First-principles data

## Pb4Hf2ZrNbO12 in I4/mmm
GGA-PBE results
formation energy: -2.4 eV per atom

## InGaAlAs3 in P3m1, (11-20) surface, 6.2 Å film
GGA-PBE results
mean distance to the nearest neighbour: 2.505 Å
distance between the film's outermost nuclei: 4.921 Å
shortest distance between two atoms: 2.454 Å